Computed values

formula  symmetry  case  experiment  method  remark  electron affinity [eV]
double perovskite Ba$_{2}$MoO$_{6}$Zn(110) surface  -  8.7 Å film  -  GGA-PBE  -  3.8
AlVO$_{4}$ (aluminum vanadium oxide)  No. 119  (100) face, 3.7 Å film  -  GGA-PBE  -  5.0
ordered PbS$_{0.5}$Se$_{0.5}$(110) surface  No. 123  12.0 Å film  -  r²SCAN  -  3.2
SeTeW  No. 164  freestanding sheet, 3 layers  -  PBE+D3(BJ)  doubtful  3.7
anticotunnite Na$_{2}$S(010) surface  -  8.6 Å film  -  LDA  -  2.5
P$_{2}$Te$_{3}$(010) surface  No. 62  5.8 Å film  -  HSE06  -  4.5
CGeSi$_{2}$(100) surface  No. 31  9.9 Å film  -  GGA-PBEsol  -  4.6
β-OPb  -  freestanding sheet, 2 layers  -  LDA  -  2.8
Ta$_{2}$O$_{5}$ (tantalum oxide)  No. 65  (010) face, 13.0 Å film  Ta2O5 (phase not stated): electron affinity = 3.3 eV  PBE0@PBE  -  3.7
theta-Al$_{2}$O$_{3}$(001) surface  No. 12  21.9 Å film  Al2O3 (amorphous): electron affinity = 3 eV  r2SCAN+D4  -  3.3
Ga$_{2}$AlAs$_{3}$ (gallium aluminum arsenide)  -  thin film exposing the (11$\bar{2}$0) face, about 8 Å thick ({110} on the underlying cubic axes), with N for the outermost As  -  LDA  -  4.8
ordered Si$_{1.5}$Ge$_{0.5}$C(100) surface  No. 44  6.5 Å film  -  GGA-PBE  -  4.7
thenardite (Na$_{2}$O$_{4}$S)  No. 70  (001) face, 6.2 Å film  -  HSE06@PBE  -  2.0
InAlO$_{3}$ (indium aluminum oxide)  No. 160  (11$\bar{2}$0) face, 6.6 Å film  -  GGA-PBE  -  4.9
wurtzite GaSb(10$\bar{1}$0) surface  -  14.9 Å film  GaSb (cubic, F-43m): electron affinity = 4.06 eV (300 K)  PBE+D3(BJ)  -  3.8
As$_{2}$Ga$_{5}$PSb$_{2}$(100) surface  No. 44  4.2 Å film  -  BLYP  -  3.4
matlockite-type BiIO  -  freestanding sheet, 1 layer  -  PBE+D3  -  4.6
BiSb$_{3}$Se$_{2}$Te$_{4}$  No. 8  freestanding sheet, 1 layer  -  revPBE+D3(BJ)  -  4.2
zinc-blende AlAs  F-43m  (110) surface, 8.1 Å film  AlAs (zincblende, F-43m): electron affinity = 3.51 eV (298 K)  HSE06@PBE  -  3.9
ordered Sc$_{0.75}$Ga$_{0.25}$N(100) surface  No. 139  4.5 Å film  -  HSE06  -  1.9
LiBiCl4  C2/m  sheet, 2 layers  -  PBE+D3(BJ)  -  4.6
GaGe$_{2}$Te$_{2}$Tl  No. 160  freestanding sheet, 1 layer  -  HSE06  doubtful  4.4
sinoite (N$_{2}$OSi$_{2}$)  -  (110) face, 9.3 Å film  -  PBE+D3(BJ)  -  2.7
ordered Hf$_{0.5}$Zr$_{0.5}$O$_{2}$(010) surface  No. 11  5.4 Å film  -  GGA-PBEsol  -  2.8